Computed values

* Na₃BN₂ (space group P2₁/c), neutral boron self-interstitial (Bᵢ), periodic cell with 24 atoms: PBE+D3(BJ) net μ_spin per cell 1 μB, maximum local spin moment 0.099 μB
* SnZrS₂Se₂ (space group P3m1), niobium at the tin position (Nb_Sn), 1/4 substitution: r2SCAN+D3(BJ) (remark: doubtful: the moment doesn't fit the electron count, so bands are partly filled on this k-mesh) net μ_spin per cell 0.556 μB, maximum local spin moment 0.213 μB
* InVC₂ (space group P3m1), neutral vanadium vacancy (Vac_V), periodic cell with 36 atoms: PBEsol (remark: doubtful: the moment doesn't fit the electron count, so bands are partly filled on this k-mesh) net μ_spin per cell 1.444 μB, maximum local spin moment 0.098 μB
* TiSnS₃Se (space group P3m1), neutral tin self-interstitial (Snᵢ), periodic cell with 24 atoms: LDA (remark: doubtful) net μ_spin per cell 0.441 μB, maximum local spin moment 0.087 μB
* HfSn₃S₈ (space group Cm), bismuth at the tin position (Bi_Sn) (site 3 of 3), 1/6 substitution: LDA (remark: doubtful: the moment doesn't fit the electron count, so bands are partly filled on this k-mesh) net μ_spin per cell 0.729 μB, maximum local spin moment 0.073 μB
* Ga₄P₃As (space group R3̄m), silicon at the arsenic position (Si_As), 1/4 substitution: PBE+D3 (remark: doubtful) net μ_spin per cell 0.001 μB, maximum local spin moment 0.000 μB
* Mo₂S₃Se (space group Pmm2), chlorine at the selenium position (Cl_Se), 1/4 substitution: PBE+D3(BJ) (remark: doubtful) net μ_spin per cell 0.110 μB, maximum local spin moment 0.032 μB
* ZnCr₂O₂Se₂ (space group Cm), bismuth at the selenium position (Bi_Se) (site 2 of 3), 1/8 substitution: PBEsol net μ_spin per cell 23 μB, maximum local spin moment 2.483 μB
* CdZnC4N4S4 (space group I-4), neutral C vacancy, 28-atom cell: PBE net μ_spin per cell 2 μB, maximum local spin moment 1.140 μB
* Ge₂As₂Te₅ (space group P3̄m1), neutral tellurium vacancy (V_Te) (next to 3 As), periodic cell with 36 atoms: LDA (remark: doubtful: the moment doesn't fit the electron count, so bands are partly filled on this k-mesh) net μ_spin per cell 1.514 μB, maximum local spin moment 0.290 μB
* ScInN₂ (space group Pmm2), neutral scandium vacancy (V_Sc) (site 1 of 3), periodic cell with 24 atoms: PBEsol (remark: doubtful: the moment doesn't fit the electron count, so bands are partly filled on this k-mesh) net μ_spin per cell 2.358 μB, maximum local spin moment 0.291 μB
* Mn₃BiO₈ (space group R3̄m), fluorine at the oxygen position (F_O) (next to 3 Mn), 1/16 substitution: PBE (remark: doubtful: the moment doesn't fit the electron count, so bands are partly filled on this k-mesh) net μ_spin per cell 16.84 μB, maximum local spin moment 2.705 μB
* HfZr₂TiO₈ (space group P2), nitrogen at the oxygen position (N_O) (site 2 of 4), 1/32 substitution: r²SCAN net μ_spin per cell 1 μB, maximum local spin moment 0.624 μB
* InAl₂Sb₃ (space group I4̄m2), neutral hydrogen at an interstitial site (Hᵢ), periodic cell with 30 atoms: TPSS net μ_spin per cell 1 μB, maximum local spin moment 0.183 μB
* In₃GaTeSe₃ (space group P3m1), antimony at the tellurium position (Sb_Te), 1/4 substitution: PBEsol+D3 (remark: doubtful: the moment doesn't fit the electron count, so bands are partly filled on this k-mesh) net μ_spin per cell 0.575 μB, maximum local spin moment 0.234 μB
* MoSeTe (space group P6̄m2), arsenic at the selenium position (As_Se), As doping level: 25%: LDA (remark: doubtful) net μ_spin per cell 0.000 μB, maximum local spin moment 0.000 μB